Calculated properties

Q: What does PBEsol ΔSCF on r²SCAN+rVV10 geometries give for a Si atom (in SiH; bonded to H, and to 3 Co of the surface) of the adsorbed product of the step SiH2* → SiH* + H* (earlier: SiH4 dissociates at its bond to H, then the fragment gives H to the face) on clean Co(0001) (coverage = 1.19/nm2) (remark: not checked against measurements; the product may have lower forms)?
A: The shift in Si 2p3/2 core ionisation energy (binding energy plus adsorbate-free surface work function) relative to silicon attached to 4 H in SiH<sub>4</sub> gas is -2.74 eV.

Task: estimate the PBEsol ΔSCF on r²SCAN+rVV10 geometries result for a Si atom (in C8H20N2Si; bonded to 2 N, and to 2 Ir of the surface) of reacted SiH2(NEt2)2 (split into C8H20N2Si (on Ir) and 2 × H (on Ir)) on clean Ir(111) (coverage = 0.63/nm2) (remark: not checked against measurements; other products may be lower).
Answer: core-level Si 2p3/2 binding-energy shift (relative to Si bonded to 2 H and 2 N in gaseous SiH2(NEt2)2, after adding the adsorbate-free surface's work function) -0.10 eV

Task: estimate the r²SCAN ΔSCF on r²SCAN+rVV10 geometries result for a Si atom (in ClH2Si; bonded to 2 H and Cl, and to C of the surface) of reacted SiH2Cl2 (split into ClH2Si (on C and Si) and Cl (on Si)) on adsorbate-free 4H-SiC(11-20) surface (coverage = 0.93/nm2) (remark: not checked against measurements; other products may be lower).
Answer: Si 2p3/2 core-level shift relative to Si bonded to 2 H and 2 Cl in gas-phase SiH<sub>2</sub>Cl<sub>2</sub> -1.63 eV, initial-state contribution to the Si 2p3/2 core-level shift relative to Si bonded to 2 H and 2 Cl in gas-phase SiH<sub>2</sub>Cl<sub>2</sub> 0.63 eV and final-state contribution to the Si 2p3/2 core-level shift relative to Si bonded to 2 H and 2 Cl in gas-phase SiH<sub>2</sub>Cl<sub>2</sub> -2.26 eV

Q: What does r²SCAN ΔSCF on r²SCAN+rVV10 geometries give for a Si atom (bonded to 4 Cl, and to O of the surface) of intact adsorbed SiCl4 on hydroxylated anatase TiO<sub>2</sub> (001) facet with 4.7 singly coordinated OH groups per nm² (coverage = 0.78/nm2) (remark: not checked against measurements; the real surface's full reconstruction is left out)?
A: The ΔE<sub>B</sub>(Si 2p3/2) relative to Si bound to 4 Cl in SiCl<sub>4</sub>(g) is -1.41 eV, the Si 2p3/2 XPS shift due to initial-state effects, relative to Si with 4 bonded Cl neighbors in SiCl<sub>4</sub> vapor is -0.06 eV and the final-state contribution to the Si 2p3/2 core-level shift relative to Si bonded to 4 Cl in gas-phase SiCl<sub>4</sub> is -1.35 eV.

Q: What does r²SCAN ΔSCF on r²SCAN+rVV10 geometries give for a Si atom (bonded to H and 3 C, and to Hf of the surface) of intact adsorbed SiHMe3 on bare monoclinic HfO2(001) (coverage 0.95 per nm²) (remark: not checked against measurements; the surface is metastable, as it has a lower form; at best metastable, as a reacted form is lower)?
A: The core-level Si 2p3/2 binding-energy shift (relative to Si bonded to H and 3 C in gaseous SiHMe3) is 0.40 eV, the initial-state part of the Si 2p3/2 shift (relative to Si bonded to H and 3 C in gaseous SiHMe3) is 1.61 eV and the final-state (screening) part of the Si 2p3/2 shift (relative to Si bonded to H and 3 C in gaseous SiHMe3) is -1.21 eV.

Task: estimate the r²SCAN ΔSCF on r²SCAN+rVV10 geometries result for a Si atom (in SiH3; bonded to 3 H, and to Si of the surface) of the adsorbed product of the step Si-H* + SiH3(NiPr2) → Si-SiH3* + HNiPr2 on Si<sub>0.5</sub>Ge<sub>0.5</sub>(100)-(2×1):H with one H per dimer atom (coverage = 0.82/nm2) (remark: not checked against measurements; one random arrangement of the alloy; the product may have lower forms).
Answer: Si 2p3/2 BE shift from the gas-phase SiH<sub>3</sub>(NiPr<sub>2</sub>) value for Si with bonds to 3 H and N -1.65 eV, initial-state part of the Si 2p3/2 binding-energy shift relative to Si bonded to 3 H and N in gas-phase SiH<sub>3</sub>(NiPr<sub>2</sub>) 0.37 eV and ΔE<sub>FS</sub> for Si 2p3/2 relative to Si bonded to 3 H and N in gaseous SiH<sub>3</sub>(NiPr<sub>2</sub>) -2.02 eV

Task: estimate the r²SCAN ΔSCF on r²SCAN+rVV10 geometries result for a Si atom (in CH3Cl2Si; bonded to C and 2 Cl, and to Si of the surface) of reacted SiMeCl3 (split into CH3Cl2Si (on Si and Ti) and Cl (on Ti)) on bare C54-TiSi2(001) (coverage 0.64 per nm²) (remark: not checked against measurements; the thin slab distorts; the surface is metastable, as it has a lower form; other products may be lower).
Answer: core-level Si 2p3/2 binding-energy shift (relative to Si bonded to C and 3 Cl in gaseous SiMeCl3, after adding the adsorbate-free surface's work function) -3.67 eV, initial-state part of the Si 2p3/2 shift (relative to Si bonded to C and 3 Cl in gaseous SiMeCl3, after adding the adsorbate-free surface's work function) -0.88 eV and final-state (screening) part of the Si 2p3/2 shift (relative to Si bonded to C and 3 Cl in gaseous SiMeCl3, after adding the adsorbate-free surface's work function) -2.79 eV

Task: estimate the PBEsol ΔSCF on r²SCAN+rVV10 geometries result for a Si atom (in H8NSi3; bonded to 3 H and N; Si-N 1.84 Å) of reacted trisilylamine (split into H8NSi3 (on Ga and O) and H (on Ga)) on bare β-Ga2O3(010) (coverage 0.73 per nm²) (remark: not checked against measurements; the surface is metastable, as it has a lower form; other products may be lower).
Answer: Si 2p3/2 BE shift from the gas-phase SiH<sub>3</sub>(NSi<sub>2</sub>H<sub>6</sub>) value for Si with bonds to 3 H and N 0.36 eV

Task: estimate the HSE06 ΔSCF on r²SCAN+rVV10 geometries result for a Si atom (bonded to 3 O and C) of intact adsorbed (3-aminopropyl)triethoxysilane on hydroxyl-covered monoclinic ZrO<sub>2</sub>(-111) with a bridging OH density of 4.5 × 10¹⁴ cm⁻² (coverage = 0.75/nm2) (remark: not checked against measurements; a bond of the surface opens).
Answer: core-level Si 2p3/2 binding-energy shift (relative to Si bonded to 3 O and C in gaseous APTES) 0.27 eV

Task: estimate the r²SCAN ΔSCF on r²SCAN+rVV10 geometries result for a Si atom (in H2ISi; bonded to 2 H and I, and to N of the surface) of reacted SiH2I2 (split into H2ISi (on Ga and N) and I (on Ga)) on clean GaN(10-10) (coverage = 1.01/nm2) (remark: not checked against measurements; other products may be lower).
Answer: Si 2p3/2 core-level shift relative to Si bonded to 2 H and 2 I in gas-phase SiH<sub>2</sub>I<sub>2</sub> -1.55 eV, initial-state contribution to the Si 2p3/2 core-level shift relative to Si bonded to 2 H and 2 I in gas-phase SiH<sub>2</sub>I<sub>2</sub> -0.32 eV and final-state contribution to the Si 2p3/2 core-level shift relative to Si bonded to 2 H and 2 I in gas-phase SiH<sub>2</sub>I<sub>2</sub> -1.23 eV

Task: estimate the r²SCAN ΔSCF on r²SCAN+rVV10 geometries result for a Si atom (bonded to 2 H and 2 N, and to N of the surface) of intact adsorbed SiH2(NHtBu)2 on structurally distorted (100)-oriented cubic TaN with a bare surface (coverage = 0.65/nm2) (remark: not checked against measurements; the thin slab distorts; the surface is metastable, as it has a lower form; the slab is probably too thin, so it may be 0.4 eV off).
Answer: core-level Si 2p3/2 binding-energy shift (relative to Si bonded to 2 H and 2 N in gaseous SiH2(NHtBu)2, after adding the adsorbate-free surface's work function) -0.57 eV, initial-state part of the Si 2p3/2 shift (relative to Si bonded to 2 H and 2 N in gaseous SiH2(NHtBu)2, after adding the adsorbate-free surface's work function) 2.12 eV and final-state (screening) part of the Si 2p3/2 shift (relative to Si bonded to 2 H and 2 N in gaseous SiH2(NHtBu)2, after adding the adsorbate-free surface's work function) -2.69 eV

Task: estimate the r²SCAN ΔSCF on r²SCAN+rVV10 geometries result for a Si atom (in C4H12NSi; bonded to 2 H and N, and to N of the surface) of the adsorbed product of the step N-H* + SiH2(NEt2)2 → N-SiH2(NEt2)* + HNEt2 on TiN(111) with a full NH adlayer extending the nitrogen sublattice (coverage = 1.08/nm2) (remark: not checked against measurements; an idealized termination; the product may have lower forms; the hole is probably overscreened in this small cell).
Answer: core-level Si 2p3/2 binding-energy shift (relative to Si bonded to 2 H and 2 N in gaseous SiH2(NEt2)2, after adding the adsorbate-free surface's work function) -2.44 eV and final-state (screening) part of the Si 2p3/2 shift (relative to Si bonded to 2 H and 2 N in gaseous SiH2(NEt2)2, after adding the adsorbate-free surface's work function) -1.89 eV